DFT results

## MgCdZn2O4 (Pm), +2.4% uniaxial strain along [010]
DFT (PBE) results
cell volume per atom: 13.5 Å³ per atom

## LaRu<sub>2</sub>BiO<sub>6</sub> (R32)
CHGNet 0.3.0 (machine-learned potential) results
cell volume per atom: 12.7 Å³ per atom